First-principles data

formula	system	method	remark	zero-field Pz of the mid-film structure (layered hexagonal reference) [μC cm⁻²]	displacement field D in the middle of the film [μC cm⁻²]	strain normal to the interface at the film's mid-thickness, taking bulk with the same in-plane lattice as zero [%]	average out-of-plane polar off-centering of cations relative to anions in the bulk [Å]
slab of hexagonal wurtzite AlN(0001) in contact on both sides with the (0001) surface of short-circuited ruthenium electrodes	8 cation planes thick, hcp Ru strained to fit the film, abrupt single-domain model, with 1 N added for each outermost cation at its top interface, polarized toward the top interface	r²SCAN+rVV10	not checked against measurements	135.3	135.5	0.0	0.59